Simulation summary

Ta2W, thin (110)-oriented layer, about 9 Å thick ({611} on the underlying cubic axes); LDA; DOS within ~0.2 eV of E_F 0.976 states/eV per atom
Ni2AuIn4, thin (10-11)-oriented layer, about 7 Å thick (on the ordered crystal's own axes), with Ag for the outermost In; HSE06; DOS within ~0.2 eV of E_F 0.395 states/eV per atom